DFT results

| Compound | Space group | Case | Functional | Magnetic moment [μ_B/atom] |
|---|---|---|---|---|
| tetragonal Mn2Ni2PdPt | P4/mmm | at 6 GPa | PBEsol+SOC | 1.45 |